Calculated properties

| compound | space group | case | theory | remark | result |
|---|---|---|---|---|---|
| unsupported w-GaN(10-10) film (P6_3mc, 6 cation layers) | - | 2×1 cell, bare, 1 Sc_Ga per 33 Å² cell, dopants in the second cation layer | r2SCAN+rVV10 | not checked against measurements; the k-mesh can miss a band edge | ionization energy of the surface near the dopants 5.72 eV; far-side ionization potential (IP) 5.94 eV; χ (dopant-side surface) 3.71 eV; surface electron affinity on the side of the slab furthest from the dopant atoms 3.93 eV; calculated energy gap (counting any surface states) 2.00 eV |
| bare RuAl(110) surface | - | ordered monolayer of the thiol C18H38S (R-SH → RS* + ½ H2, R = octadecyl), surface density 3.19 molecules per nm², 2 in each cell | r2SCAN+rVV10 on rev-vdW-DF2 geometries | not checked against measurements; r2SCAN+rVV10's magnetism here may be an artefact | reaction energy per molecule relative to the uncoated surface and gas-phase molecules (negative = favorable) -3.72 eV; surface work function prior to functionalisation 4.82 eV |
| HfC | Fm-3m | added Cd atom, having taken the site of one C, which it pushed off | DFT (r2SCAN) | - | partial charge on cadmium from Bader analysis -0.41 e; magnetic moment on the Cd atom 0 μ_B; relaxation volume ΔV$_{rel}$ 23.8 Å3; minimum Cd-C distance 2.26 Å; minimum Cd-Hf distance 2.56 Å |
| monoclinic (P21/c) HfO2 with Ca on 3.12% of the cation sites and Ta on 6.25% of the cation sites | - | stress-free, one quasi-random Hf29Ta2CaO64 cell | r2SCAN+rVV10 | not checked against measurements | shortest pseudocubic lattice parameter 5.089 Å; intermediate pseudo-cubic cell parameter 5.185 Å; largest of the three pseudocubic cell lengths 5.257 Å |
| diamond cubic Si | #227 | gold–gallium complex (AuSi–GaSi), charge 0, spin 1, about C3v symmetry, nucleus: Si with 4 Si at 2.35 to 2.36 Å, 7.72 Å from the atom with the most spin, mean of 6 alike | r2SCAN on HSE06 geometries | the ground state is unsure | net spin within the atom's Voronoi cell 0.014 electrons |
| clean rutile SnO$_{2}$ (110) surface | - | ordered monolayer of the carboxylic acid C12H24O3 (R-COOH → RCOO* + H*, R = 11-hydroxyundecyl, H* on a surface anion) | rev-vdW-DF2 | not checked against measurements; sensitive to the slab's thickness; a small difference, which magnifies errors; at one density or more, not every molecule is bonded to the surface; at one density or more, protons moved, so the layer isn't quite the equation's product | incremental reaction energy per added molecule (3.11 → 4.66 nm⁻², negative if exothermic) -1.9 eV |
| 4H-SiC | P63mc | Si on C's site next to Ti on Si's site, 4H polytype, charge -1, spin 1/2, on the quasi-cubic site of C and the quasi-cubic site of Si, about Cs symmetry, nucleus: Si with 4 C at 1.83 to 1.90 Å, 3.23 Å from the atom with the most spin, mean of 2 alike | PBEsol on HSE06 geometries | - | net spin within the atom's Voronoi cell 0.008 electrons |
| gaseous Ge(NH2)2 | - | name: diamidogermanium | binary-encounter-Bethe (BEB) theory on G0W0 levels//ωB97X-D3(BJ) | not checked against measurements | peak position of the electron-impact ionization cross section 68 eV |